Ba2CaAlGe2 (Ibam) by DFT-r2SCAN -> density of electronic states at εF 0.47 per eV per atom
Pd₈ZnAl₂ (Immm, #71) by DFT-r2SCAN -> density of electronic states at εF 0.38 per eV per atom
CrNi₂Ir (Pmm2, #25) by DFT-r2SCAN -> density of electronic states at εF 0.91 per eV per atom
HfSiP (P4/nmm, #129) by DFT-r2SCAN -> density of electronic states at εF 0.29 per eV per atom
La2Ni4GeP3 (P-4m2) by DFT-r2SCAN -> density of electronic states at εF 0.52 per eV per atom
TiRuP (Pnma, #62) by DFT-r2SCAN -> density of electronic states at εF 0.72 per eV per atom
Ba2Mg16Ag (R3m) by DFT-r2SCAN -> density of electronic states at εF 0.52 per eV per atom
Sc5Hf3 (Pmm2) by DFT-r2SCAN -> density of electronic states at εF 0.89 per eV per atom
Ca2PtAu3Al4 (P-4m2) by DFT-r2SCAN -> density of electronic states at εF 0.44 per eV per atom
Cu₂MnAl Heusler alloy (Fm3̄m, #225) by DFT-r2SCAN -> density of electronic states at εF 0.30 per eV per atom
Ho₂Co₁₂P₇ (P6̄, #174) by DFT-r2SCAN -> density of electronic states at εF 0.40 per eV per atom
InTi₄S₈ (F4̄3m, #216) by DFT-r2SCAN -> density of electronic states at εF 0.13 per eV per atom
Ti₃Ru₄Si (R3̄m, #166) by DFT-r2SCAN -> density of electronic states at εF 0.049 per eV per atom
V5Se2S2 (C2/m) by DFT-r2SCAN -> density of electronic states at εF 0.062 per eV per atom
WCo2Ir (Ama2) by DFT-r2SCAN -> density of electronic states at εF 0.61 per eV per atom
RhIr₃Ge₄ (Pm, #6) by DFT-r2SCAN -> density of electronic states at εF 0.49 per eV per atom
Sc₆Mg₅Ag (Cmmm, #65) by DFT-r2SCAN -> density of electronic states at εF 0.91 per eV per atom
Ag₃AuTe₂ (Ibam, #72) by r2SCAN+rVV10 -> density of electronic states at εF 0.098 per eV per atom
CrMnFe2 (F-43m) by DFT-r2SCAN -> density of electronic states at εF 0.38 per eV per atom
Y₆NiSe₃S₂ (C2/m, #12) by DFT-r2SCAN -> density of electronic states at εF 0.29 per eV per atom
Zr2CuAl3 (P63/mmc) by DFT-r2SCAN -> density of electronic states at εF 0.48 per eV per atom
BiSnTe₂ (Cmcm, #63) by r2SCAN+rVV10 -> density of electronic states at εF 0.40 per eV per atom
YIrAs (P6̄2m, #189) by DFT-r2SCAN -> density of electronic states at εF 0.38 per eV per atom
Ca₂PtIn₃ (P6₃/mmc, #194) by DFT-r2SCAN -> density of electronic states at εF 0.31 per eV per atom